CdMgO3Zn (Cm), neutral vacancy on the oxygen sublattice (VO) (next to 2 Cd, 1 Mg and 1 Zn), supercell size: 36 atoms by DFT (LDA) => calculated widest band gap in the vicinity of the Fermi level 1.382 eV, calculated energy of the lowest unoccupied state relative to the highest occupied state 1.382 eV
Ti2IrPdSi4 (Pm), neutral Ti-on-Ir antisite, 32-atom cell by DFT (r2SCAN) => DOS within ~0.4 eV of E_F 0.442 states/eV per atom
strontium disilicide (SrSi2) (I41/amd), (110) face, thickness t = 4.6 Å by DFT (LDA) => calculated band gap 0.0 eV; vs expt.: bulk SrSi2 (SrSi2 type, P4332): band gap = 0.04 eV (thermal gap from carrier density at 180-300 K, Hall carrier density)
B2 CuSc(110), thickness t = 9.2 Å by DFT-PBE => surface energy per unit area 1.3 J/m²
Hf3MoN2 (C2) by DFT-PBEsol => DOS within ~0.4 eV of E_F 0.527 states/eV per atom
TaW2(10-10) (P-3m1), thickness t = 7.9 Å by DFT-PBE => average nearest-neighbor distance 2.617 angstrom, film thickness (nucleus to nucleus) 6.189 angstrom, smallest interatomic separation 2.554 angstrom
InN6Sc5 (P2/m), neutral vacancy on the scandium sublattice (VSc) (site 2 of 3), supercell size: 24 atoms by DFT (r2SCAN) => average outward relaxation of the first-neighbor shell around the defect 0.123 angstrom, maximum displacement of a host atom from its unrelaxed position 0.126 angstrom
Cd2MgS4Zn (P3m1) by PET-OMAD-S (machine-learned potential) => bulk modulus B 62 GPa
zinc-blende Sn0.5Ge0.5(110), H-capped slab of thickness 8.8 Å by PW91 => ionization energy 4.6 eV
CdCsGdTe3 (Cmcm), neutral vacancy on the tellurium sublattice (VTe) (3-fold site), supercell size: 36 atoms by DFT-PBEsol => average outward relaxation of the first-neighbor shell around the defect -0.158 angstrom, maximum displacement of a host atom from its unrelaxed position 0.782 angstrom
Al2As3Ga3Sb2 (I-4m2) by DFT-PBE (remark: without LO-TO splitting) => highest Γ-point phonon frequency 348 1/cm
α-lithium gallate (R-3m), neutral vacancy on the lithium sublattice (VLi), 28-atom supercell, elemental reference states by DFT (LDA) => formation energy 5.2 eV
Al2As3Ga2Sb (Pm) by DFT-PBE => average distance d_avg from Sb to the 4 nearest atoms 2.618 angstrom, average distance d_avg from As to the 4 nearest atoms 2.510 angstrom
Ge4NbTi(010) (Amm2), thickness t = 3.7 Å by DFT-PBE => E_vac − E_F 4.5 eV
Ba2Sn(010) (Pnma), thickness t = 11.4 Å by DFT-PBE => calculated smallest valence-to-conduction band gap at the same k-point 0.210 eV
O4TaV (I-4m2) by SevenNet-l3i5 (machine-learned potential) => bulk modulus B 146 GPa